First-principles data

F diffusion along the Σ7 (321)[-111] symmetric tilt grain boundary in bcc Mo / DFT-PBEsol (remark: the same calculation in r2SCAN missed its lab check) / Em(F_i) along [-111] 0.46 eV / Em(F_i) along [1-45] 2.61 eV